Compound & Symmetry & Case & Theory & Energy of nitrogen adsorption with the revised Perdew–Burke–Ernzerhof (RPBE) functional [eV] & Energy of oxygen adsorption with the revised Perdew–Burke–Ernzerhof (RPBE) functional [eV] & RPBE adsorption energy difference E$_{ads}$(N) − E$_{ads}$(O) [eV] \\
\hline
LaEuRu$_6$B$_4$ & No. 47 & (001) surface plane & RPBE & -1.29 & -1.16 & -0.13 \\